DFT results

1. IrCo (P$\bar{6}$m2, hexagonal): r2SCAN magnitude of the Ir quadrupole coupling constant 8.82 MHz, Ir NQR frequency ν$_{NQR}$ (highest line) 4.41 MHz
2. Pt$_{5}$PdMn$_{2}$ (Pbam, orthorhombic): r2SCAN magnitude of the Pd quadrupole coupling constant 17.8 MHz, Pd NQR frequency ν$_{NQR}$ (highest line) 5.09 MHz
3. Pt$_{9}$MoMg$_{2}$ (P4/mmm, tetragonal): r2SCAN magnitude of the Mo quadrupole coupling constant 0.460 MHz, Mo NQR frequency ν$_{NQR}$ (highest line) 0.138 MHz
4. HgSrSiS$_{4}$ (Ama2, orthorhombic): r²SCAN+rVV10 magnitude of the Hg quadrupole coupling constant 254 MHz, Hg NQR frequency ν$_{NQR}$ (highest line) 128 MHz
5. TaIrAl (I4mm): r2SCAN magnitude of the Ir quadrupole coupling constant 45.5 MHz, Ir NQR frequency ν$_{NQR}$ (highest line) 22.7 MHz
6. CaAuSi (C2/m): r2SCAN magnitude of the Au quadrupole coupling constant 307 MHz, Au NQR frequency ν$_{NQR}$ (highest line) 155 MHz
7. IrRu$_{2}$Ba$_{3}$O$_{9}$ (R$\bar{3}$m, rhombohedral): r2SCAN magnitude of the Ir quadrupole coupling constant 402 MHz, Ir NQR frequency ν$_{NQR}$ (highest line) 201 MHz
8. AlLa$_{2}$Ge (Amm2, orthorhombic): r2SCAN magnitude of the Ge quadrupole coupling constant 16.3 MHz, Ge NQR frequency ν$_{NQR}$ (highest line) 2.63 MHz
9. AuAgSrBa (Amm2, orthorhombic): r2SCAN magnitude of the Au quadrupole coupling constant 171 MHz, Au NQR frequency ν$_{NQR}$ (highest line) 85.4 MHz
10. IrNiY$_{2}$Si$_{4}$ (Amm2, orthorhombic): r2SCAN magnitude of the Ir quadrupole coupling constant 64.2 MHz, Ir NQR frequency ν$_{NQR}$ (highest line) 34.5 MHz
11. LaIrGeP (P4/nmm): r2SCAN magnitude of the Ir quadrupole coupling constant 50.0 MHz, Ir NQR frequency ν$_{NQR}$ (highest line) 25.0 MHz
12. Ga$_{2}$AuBaGe (I4mm, tetragonal): r2SCAN magnitude of the Au quadrupole coupling constant 72.5 MHz, Au NQR frequency ν$_{NQR}$ (highest line) 36.3 MHz
13. ThAuNaTe$_{3}$ (Cmcm, orthorhombic): r²SCAN+rVV10 magnitude of the Au quadrupole coupling constant 61.3 MHz, Au NQR frequency ν$_{NQR}$ (highest line) 31.7 MHz
14. CaIrZnSn (C2/m): r2SCAN magnitude of the Ir quadrupole coupling constant 150 MHz, Ir NQR frequency ν$_{NQR}$ (highest line) 80.5 MHz
15. Al$_{7}$AuLa$_{2}$ (P$\bar{4}$m2, tetragonal): r2SCAN magnitude of the Au quadrupole coupling constant 177 MHz, Au NQR frequency ν$_{NQR}$ (highest line) 88.5 MHz
16. Cs2OsCl4F2 (I4/mmm): r²SCAN+rVV10 magnitude of the Os quadrupole coupling constant 554 MHz, Os NQR frequency ν$_{NQR}$ (highest line) 277 MHz
17. OsRb$_{2}$I$_{2}$Br$_{4}$ (Fmmm, orthorhombic): r²SCAN+rVV10 magnitude of the Os quadrupole coupling constant 677 MHz, Os NQR frequency ν$_{NQR}$ (highest line) 339 MHz
18. Au$_{2}$Pd$_{5}$Ti (I4/mmm, tetragonal): r2SCAN magnitude of the Au quadrupole coupling constant 47.2 MHz, Au NQR frequency ν$_{NQR}$ (highest line) 23.6 MHz
19. IrBa$_{3}$ (P6$_{3}$/mcm, hexagonal): r²SCAN+rVV10 magnitude of the Ir quadrupole coupling constant 43.1 MHz, Ir NQR frequency ν$_{NQR}$ (highest line) 21.6 MHz
20. HgMgP$_{2}$O$_{7}$ (P$\bar{1}$, triclinic): r2SCAN magnitude of the Hg quadrupole coupling constant 293 MHz, Hg NQR frequency ν$_{NQR}$ (highest line) 153 MHz
21. WHgBa$_{2}$O$_{6}$ (C2/m, monoclinic): r2SCAN magnitude of the Hg quadrupole coupling constant 30.1 MHz, Hg NQR frequency ν$_{NQR}$ (highest line) 15.4 MHz
22. LaIrSi (P4/nmm): r2SCAN magnitude of the Ir quadrupole coupling constant 312 MHz, Ir NQR frequency ν$_{NQR}$ (highest line) 156 MHz
23. AuPt$_{2}$Fe (R$\bar{3}$m, rhombohedral): r2SCAN magnitude of the Au quadrupole coupling constant 62.3 MHz, Au NQR frequency ν$_{NQR}$ (highest line) 31.2 MHz
24. MgIrO4 (P21/c): r2SCAN magnitude of the Ir quadrupole coupling constant 636 MHz, Ir NQR frequency ν$_{NQR}$ (highest line) 318 MHz
25. MgHgS2 (R3m): r2SCAN magnitude of the Hg quadrupole coupling constant 12.8 MHz, Hg NQR frequency ν$_{NQR}$ (highest line) 6.41 MHz
26. AuKBr$_{2}$ (R$\bar{3}$m, rhombohedral): r²SCAN+rVV10 magnitude of the Au quadrupole coupling constant 477 MHz, Au NQR frequency ν$_{NQR}$ (highest line) 239 MHz
27. OsKF$_{8}$ (P4/nmm, tetragonal): r2SCAN magnitude of the Os quadrupole coupling constant 403 MHz, Os NQR frequency ν$_{NQR}$ (highest line) 201 MHz
28. ZnAu$_{2}$Sc (P4/mmm, tetragonal): r2SCAN magnitude of the Au quadrupole coupling constant 100 MHz, Au NQR frequency ν$_{NQR}$ (highest line) 50.0 MHz
29. Sn$_{3}$PdIr$_{2}$Sc$_{3}$ (P$\bar{6}$2m, hexagonal): r2SCAN magnitude of the Ir quadrupole coupling constant 659 MHz, Ir NQR frequency ν$_{NQR}$ (highest line) 329 MHz
30. YLaCa (P4/nmm, tetragonal): r2SCAN magnitude of the La quadrupole coupling constant 19.9 MHz, La NQR frequency ν$_{NQR}$ (highest line) 4.20 MHz, principal EFG component V$_{zz}$ at the Y site 1.13 ×10²¹ V/m², Y quadrupolar asymmetry parameter η$_{Q}$ 0.12
31. Au$_{2}$Sr (Imma, orthorhombic): r2SCAN magnitude of the Au quadrupole coupling constant 269 MHz, Au NQR frequency ν$_{NQR}$ (highest line) 135 MHz
32. AuCuRhMg (Pmmm, orthorhombic): r2SCAN magnitude of the Au quadrupole coupling constant 313 MHz, Au NQR frequency ν$_{NQR}$ (highest line) 158 MHz